chalcopyrite CuInS2 (space group I-42d), C substituting for S, 1 in 16 by HSE → computed widest gap near the Fermi level 0.657 eV, computed gap between filled and empty levels 0.375 eV; vs experiment: undoped CuInS2 (chalcopyrite, I-42d): band gap 1.53 eV (300 K)